DFT results

low-density amorphous structure of InGaZnO$_4$ at 4.75 grams per cubic centimetre, O atom (bonded to 1 Ga and 2 Zn; 2.66 Å from the defect) at an O vacancy holding one H (charge +1; as H on metal; the missing O was bonded to 1 In and 3 Zn; nearest metals Zn at 1.9 Å, In at 1.9 Å, Zn at 2.0 Å, Zn at 3.1 Å and Zn at 3.2 Å) / r²SCAN (remark: not checked against measurements; a learned potential made the glass; without the cell's charged background, about 0.2 eV higher per unit of positive charge; with the core hole its sign may differ) / O 1s BE shift (initial state only) vs. mean O BE of the defect-free film 0.05 eV / initial-state ΔBE(O 1s) vs. the same atom without the defect 0.28 eV